Simulation summary

LDA predicts that AuPd2Zr [I4/mmm] (remark: without LO-TO splitting) has a maximum zone-center phonon frequency (no LO-TO splitting) of 188 1/cm.
SOGGA predicts that TaZr [P4/nmm] (remark: without LO-TO splitting) has a maximum zone-center phonon frequency (no LO-TO splitting) of 188 1/cm.
HSE06 predicts that ordered TiSi0.5Ge0.5 [P2/m] (remark: without LO-TO splitting) has a maximum zone-center phonon frequency (no LO-TO splitting) of 355 1/cm.
PBEsol gives CaReF6 [R-3m] (on the lattice of SrReF6) (remark: without LO-TO splitting) a maximum zone-center phonon frequency (no LO-TO splitting) of 600 1/cm.
SevenNet-l3i5 (machine-learned potential) predicts that CdOSrTe [P63mc] (remark: without LO-TO splitting) has a maximum zone-center phonon frequency (no LO-TO splitting) of 449 1/cm.
HSE06 gives ordered Cd0.5Zn0.5S0.25Se0.75 [P3m1] (remark: without LO-TO splitting) a maximum zone-center phonon frequency (no LO-TO splitting) of 309 1/cm.
SevenNet-0 (machine-learned potential) gives ordered In0.25Ga0.5Al0.25Sb [R3m] (remark: without LO-TO splitting) a maximum zone-center phonon frequency (no LO-TO splitting) of 279 1/cm.
HSE06 predicts that cuprous nitrate (CuNO3) [R-3c] (remark: without LO-TO splitting) has a maximum zone-center phonon frequency (no LO-TO splitting) of 1387 1/cm.
PBEsol+SOC predicts that Rh3Sb [Pm-3m] (under biaxial strain of -1.2% in the (001) plane) (remark: without LO-TO splitting) has a maximum zone-center phonon frequency (no LO-TO splitting) of 243 1/cm.
SevenNet-l3i5 (machine-learned potential) gives C2Hf3N [I4/mmm] (remark: without LO-TO splitting) a maximum zone-center phonon frequency (no LO-TO splitting) of 620 1/cm.
PBEsol gives SrIrAl4Si2 [P4/mmm] (remark: without LO-TO splitting) a maximum zone-center phonon frequency (no LO-TO splitting) of 429 1/cm.
PBEsol gives monoclinic Cu2SiS3 [Cc] (remark: without LO-TO splitting) a maximum zone-center phonon frequency (no LO-TO splitting) of 541 1/cm.
PBEsol gives Ni3PdC [Pm-3m] (remark: without LO-TO splitting) a maximum zone-center phonon frequency (no LO-TO splitting) of 498 1/cm.
PBEsol predicts that Ca6SSe4Te [C2/m] (remark: without LO-TO splitting) has a maximum zone-center phonon frequency (no LO-TO splitting) of 254 1/cm.
PBEsol gives Ag3Zr2 [P4/nmm] (under biaxial strain of +2% in the (100) plane) (remark: without LO-TO splitting) a maximum zone-center phonon frequency (no LO-TO splitting) of 213 1/cm.
PET-OMat-S (machine-learned potential) predicts that AlPd2Ta [P4/mmm] (under biaxial strain of +1% in the (001) plane) (remark: without LO-TO splitting) has a maximum zone-center phonon frequency (no LO-TO splitting) of 282 1/cm.